Computed values

Task: estimate the r2SCAN molecular dynamics result for one impact of a neutral 35 eV Ar atom on F-terminated Si(100)-(2×1) (one F per dimer atom) (incident along the normal, aimed at a point 0.1 Å from the highest Si atom, on a line that passes 0.59 Å from F 1.5 Å above the top and 0.10 Å from Si at the top, slab at 0 K, depths below the host's highest atom, negative above it) (remark: one trajectory, not a mean).
Answer: ΔE_pot(t = 33.1 fs) 4.96 eV, ΔE_pot(t = 45.2 fs) 8.88 eV, ΔE_pot(t = 70.8 fs) 20.87 eV, ΔE_pot(t = 111.2 fs) 20.59 eV, ΔE_pot(t = 186.1 fs) 20.81 eV and ΔE_pot(t = 216.1 fs) 17.94 eV